Calculated properties

Calculations on Bi2Y2Ba2S [I4/mmm] with DFT (PBEsol) yield a density of states within about 0.2 eV of the Fermi level of 0.950 states/eV per atom, a shear modulus (Hill average) of 21.97 GPa, a Young's modulus (Hill average) of 56.48 GPa, an elastic constant C11 of 112.2 GPa, an elastic constant C12 of 18.41 GPa and an elastic constant C13 of 13.88 GPa.
Calculations on Vac_Ga^{×} (site 3 of 3) in ordered Ga0.375Al0.625P [R3m] (48 atoms/cell) with PBEsol+SOC (remark: doubtful: the moment doesn't fit the electron count, so bands are partly filled on this k-mesh) yield a net spin moment of the cell of 0.750 μB, a largest spin moment on one atom of 0.220 μB and a largest orbital moment on one atom, in size of 0.001 μB.
With r2SCAN meta-GGA, we obtain for Vac_Al^{×} (site 1 of 2) in Al4GaSe7 [Pmn21] (24-atom cell, μi = μi(pure element)) a formation energy of 3.12 eV.
Calculations on Sn substituting for Ga in Fe4Ir2GaGe [P-4m2] (1 in 4) with DFT (PBEsol) yield a density of states within about 0.4 eV of the Fermi level of 0.629 states/eV per atom, a spin polarisation near the Fermi level of -20.63 %, a net spin moment of the cell of 38.67 μB and a largest spin moment on one atom of 2.834 μB.
Calculations on the (11-20) surface of Cd4ZnS4Te [R3m] (8.3 Å film) with HSE06 hybrid DFT yield a surface energy of 0.24 J/m2.
With HSE06 hybrid DFT, we obtain for Ca substituting for Sr (14-fold site) in Sr5Bi2O2 [P4/mmm] (1 in 20) (remark: doubtful: it includes the strain energy of another functional's geometry) a substitution energy of -0.20 eV.
Calculations on the (11-20) surface of Ag6Cu [R-3m] (7.1 Å film) with EAM (force field) yield a surface energy of 1.02 J/m2.
With optPBE-vdW, we obtain for Vac_Ni^{×} in GaNi2Sc [Fm-3m] (32 atoms/cell) a density of states within about 0.4 eV of the Fermi level of 0.676 states/eV per atom.
With HSE06 hybrid DFT, we obtain for SrAs [Immm] a calculated widest gap near the Fermi level of 0.406 eV and a calculated gap between filled and empty levels of 0.406 eV.
Calculations on B_Si (4-fold site) in Ge2SiN4 [R3m] (1 out of 4) with r2SCAN meta-GGA yield a substitution energy of 4.03 eV.
With HSE06 hybrid DFT, we obtain for Ge_Au^{×} (site 4 of 7) in CuAu14Ge [Amm2] (32-atom cell, μi = μi(pure element)) (remark: doubtful: it includes the strain energy of another functional's geometry) a formation energy of 0.31 eV.
With HSE06 hybrid DFT, we obtain for V2ZrCaO8(100) surface [I-4m2] (film thickness 10.5 Å) a calculated smallest direct gap of 4.168 eV.